First-principles data

Crystal, Symmetry, Case, Method, Surface energy [J/m2]
YGa2, P6/mmm, "(11-20) surface, 8.5 Å film", DFT-PBE, 1.18